Computed values

According to r2SCAN, CuMn2Ni3 (P4/mmm) has a volume of 11.5 Å^3/atom.

According to MACE-MPA-0 (machine-learned potential), AlIn2O6Sc (C2/m) has a wavenumber of the lowest-lying optical phonon at the Brillouin zone centre (negative if imaginary) of 55.82 cm⁻¹.

According to HSE06, BeCd4Se3Te2 (Imm2) has a wavenumber of the lowest-lying optical phonon at the Brillouin zone centre (negative if imaginary) of 30.73 cm⁻¹.

At the SevenNet-0+D3(BJ) (machine-learned potential) level, Be2Cd2HgTe5 (R3m) shows a volume of 28.9 Å^3/atom.

According to r2SCAN, Al6As4InSb3 (C2/m) (remark: without LO-TO splitting) has a top zone-centre optical mode of 271 cm⁻¹.

At the HSE06+D3(BJ) level, GaInSe2Te (Cm) (-2.25% equibiaxial strain in (001), other strain components zero) (remark: doubtful: the run may have ended in a false, metastable or unconverged electronic or spin state) shows a computed electronic band gap of 0.20 eV.

At the r2SCAN level, CuInSiS4 (I-4) (remark: doubtful: two programs disagree under PBEsol) shows a directional harmonic mean hole mass ⟨1/m_h*⟩⁻¹ of 1.253 m0.

According to r2SCAN+SOC, Pt3RhZn4 (P4/mmm) has a volume of 13.8 Å^3/atom.